An O atom (bonded to 1 In, 2 Ga and 1 Zn; to 1 In and 2 Ga without the defect; 3.03 Å from the defect) at an O vacancy holding two H (charge +2; as one H on metal and a hydroxyl; the missing O was bonded to 2 In and 1 Zn; nearest metals In at 1.9 Å, Zn at 2.3 Å, In at 2.6 Å, Ga at 2.9 Å and Ga at 3.3 Å) in a-In–Ga–Zn–O with cation ratio In:Ga:Zn = 3:2:1 was studied in DFT-r2SCAN (remark: such values missed their lab check; a learned potential made the glass), where its quadrupole coupling C_Q of ¹⁷O equals 2.67 MHz and its field-gradient asymmetry η equals 0.36.

wurtzite-structure GaN with 33.3% of its cation sites occupied by Gd ((0001) film, -3% epitaxial strain, one Ga₃₂Gd₁₆N₄₈ SQS supercell) was studied in r2SCAN+rVV10, where its mean Bader charge of Ga equals 1.62 e, its mean Bader charge of Gd equals 1.86 e and its mean Bader charge of N equals -1.70 e.